DFT results

According to LAK on r2SCAN geometries, an O atom (neighbours Zn at 1.91 Å (which has 3 O), In at 2.06 Å (4 O), In at 2.29 Å (6 O); 1.98 Å from the defect) with the most spin in its sphere at an O vacancy holding one H (charge 0; as H on metal; the missing O was bonded to 1 In and 2 Zn; nearest metals Zn at 1.8 Å, In at 1.9 Å, Zn at 2.1 Å, Zn at 2.5 Å and Zn at 3.2 Å) in amorphous InGaZnO4 of low density (5.24 g/cm³) (remark: not checked against measurements; a learned potential made the glass; this form is never the stable one in HSE06) has a ¹⁷O isotropic hfcc of -74.0 MHz, a smallest-magnitude principal value of the ¹⁷O hyperfine tensor of -52.0 MHz, a ¹⁷O hyperfine principal value (intermediate in magnitude) of -53.0 MHz and an oxygen-17 principal hyperfine parameter A of largest magnitude of -118 MHz.
According to r2SCAN+rVV10, AlMe2Cl adsorbed on β-Si3N4(0001) with 6.0 Cl and 6.0 NH per nm² (non-dissociative adsorption, θ = 0.67 nm⁻²) (remark: at best metastable, as a reacted form is lower in r2SCAN+rVV10) has a d_min(Al_ads-Cl_surf) of 2.85 Å and a largest change in Al-Cl bond length on adsorption of 0.016 Å.
According to r2SCAN+rVV10, the etch step (*Si)(*SiH)SiCl2 → the surface without it + SiCl2(g) (SiCl2 leaving; once the site has reacted with 1 HCl) on Si(110), with one H on each top Si atom (1.25 nm² cell) (remark: its k-points omit Γ, so the gap may be too wide) has a vacuum-aligned HOMO level of the starting slab of -5.55 eV, a lowest unoccupied orbital energy of the initial slab on the absolute vacuum scale of -3.52 eV and a highest occupied orbital energy ε_HOMO of the slab relative to E_vac (post-step, any volatile product removed) of -5.33 eV.
According to a mean-field microkinetic model on r2SCAN+rVV10//rev-vdW-DF2 (worse than guessing on published processes), thermal ALD of Ir on Ir(111) from Ir(C2H4)2Cp, then H2 (doses: 10 Pa for 2 s then 100 Pa for 10 s, with 5 s purges) (remark: this model missed its lab check; the model has no sink for the precursor's carbon, so any that stays limits growth; self-limited growth) has a net growth per cycle (GPC) of Ir at 300 °C of 1.3 atoms/nm² and a net growth per cycle (GPC) of Ir at 400 °C of 2.0 atoms/nm².
At the DD-RSH-CAM level, substitutional Y on the Ge site in rhombohedral GeTe (remark: a further charge may be stable; this method missed its lab check) shows a highest stable charge state of 1 e and a minimum stable charge state of 0.00 e.
According to r2SCAN-D4/SMD//B3LYP-D4, the aqueous cleavage of the Ge-O bond of GeF3-OSiH3 (a cluster model of SiGe's oxide) by H2O2 (keeping its O-O bond) (3 additional explicit water molecules, 1 M etchant, associative mechanism) (remark: this method missed its lab check) has a G(reactant complex) − G(separated reactants) at 25 °C of 30.6 kJ mol⁻¹, a relative Gibbs energy of intermediate 1 (adduct, 25 °C, separated reactants = 0) of -26.3 kJ mol⁻¹, a Gibbs free energy of TS2 (Ge–O bond formation) relative to the separated reactants at 25 °C of -14.6 kJ mol⁻¹, a Gibbs free energy of the second intermediate (adduct) relative to the separated reactants at 25 °C of -37.5 kJ mol⁻¹, a free energy of adduct intermediate IM3 with respect to the isolated reactants at 25 °C of -35.7 kJ mol⁻¹ and a G(TS4) − G(separated reactants) for Ge-O cleavage at 25 °C of -3.9 kJ mol⁻¹.
At the r2SCAN level, silicon-terminated (111) surface of B20 CoSi, flat and clean (as-cut spacing of 0.24 Å from the top layer to the (Co) layer below, primitive surface cell) shows a Δd12/d12 of 146.7 %.
At the r2SCAN level, CdTe in F-43m, no. 216 (fully relaxed (111)[1-10] shear deformation) shows a stored elastic energy under 1.4% shear deformation of 0.2 meV/atom, a stored elastic energy under 3.5% shear deformation of 1.4 meV/atom, a stored elastic energy under 7% shear deformation of 5.6 meV/atom, a stored elastic energy under 10.5% shear deformation of 12.4 meV/atom, a stored elastic energy under 14% shear deformation of 21.7 meV/atom and a stored elastic energy under 17.5% shear deformation of 33.2 meV/atom.
According to ωB97M-V/C-PCM//B3LYP-D4, Si-N bond breaking by OH⁻(aq) in SiCN modeled as a Si(CH2SiH3)(OH)2-NHSiH3 cluster (3 additional explicit water molecules, 1 M etchant, associative mechanism) (remark: this method missed its lab check; ωB97M-V's Si-N barriers are far below those from measured etch rates) has an effective activation Gibbs energy at 25 °C (maximum rise above the lowest preceding minimum, reactants included) of 71.2 kJ mol⁻¹ and a log10(k_Eyring/s⁻¹) per bond at 25 °C with 1 mol/L etchant of 0.3.
At the ωB97M(2)//PBE0-D3(BJ) level, the gas-phase reaction Si(nBu)(OMe)3 → SiH(OMe)3 + C4H8 (C4H8: 1-butene) (remark: not checked against measurements) shows a reaction enthalpy ΔHr at T = 298 K of 128.7 kJ mol⁻¹.
According to PBEsol (partly with r2SCAN force constants) + T-matrix and Boltzmann transport, Cu on C's site in 4H-SiC in P63mc (4H polytype, quasi-cubic (k) C site, neutral, 3 unpaired electrons, averaged over directions) (remark: the same calculation in r2SCAN missed its lab check; leaves out scattering by the defect's spin or reorientation; from a small supercell, whose images affect the defect strongly) has a threshold defect concentration (10% decrease in lattice thermal conductivity κ_lat, 300 K) of 1.3e+18 cm⁻³ and a threshold defect concentration (50% decrease in lattice thermal conductivity κ_lat, 300 K) of 4.2e+19 cm⁻³.
According to CCSD(T)//ωB97X-D3(BJ), the dissociation of CHBrI into CHI and Br in the gas phase (remark: not checked against measurements; a ground state's spin is unsure; spin-contaminated) has a bond dissociation energy D_0 of 2.99 eV.
At the DD-r2SCAN level, substitutional Ge on the N site in wurtzite AlN in P63mc, no. 186 (spin state with total moment 1 μB for defect charge +4 and 2 μB for defect charge +3) (remark: one charge is never the lowest (negative U); an unsure charge correction) shows a (4+/3+) CTL above the VBM of 1.12 eV and a (4+/3+) CTL below the CBM of 5.53 eV.
According to r2SCAN, Hf on Ti's site in rutile TiO2 in P42/mnm (charge 0) has an average Bader charge of 2 O atoms 2.0 Å from the defect center of -1.21 e, an average Bader charge of 4 O atoms 2.1 Å from the defect center of -1.21 e, an average Bader charge of 2 Ti atoms 3.0 Å from the defect center of 2.33 e, an average Bader charge of 4 O atoms 3.5 Å from the defect center of -1.18 e and an average Bader charge of 3 O atoms 3.6 Å from the defect center of -1.17 e.
According to LAK + Boltzmann transport with a constant relaxation time, Hg7K2 in P-3m1, no. 164 (r²SCAN geometry) (remark: the same calculation in r2SCAN missed its lab check on Hall coefficients for a constant mean free path) has an ordinary low-field Hall coefficient RH for B ∥ a at 295 K (negative for electrons) of -3.05 ×10⁻¹⁰ m³/C, a RH (ordinary, B → 0, B ∥ c, T = 295 K, negative if electron-like) of 4.70 ×10⁻¹⁰ m³/C and an ordinary Hall effect (OHE) coefficient averaged over orientations at 295 K (weak field, negative for electrons) of -0.467 ×10⁻¹⁰ m³/C.
According to r2SCAN-D4/SMD//B3LYP-D4, Si-O hydrolysis aided by H2NCH2CH2NH2 (aqueous, SiO2 modeled as the cluster Si(OH)3-OSi(OH)3) (3 additional explicit water molecules, 1 M etchant, associative mechanism) (remark: this method missed its lab check) has an effective activation Gibbs energy at 25 °C (maximum rise above the lowest preceding minimum, reactants included) of 49.2 kJ mol⁻¹ and a log10(k_Eyring/s⁻¹) per bond at 25 °C with 1 mol/L etchant of 4.2.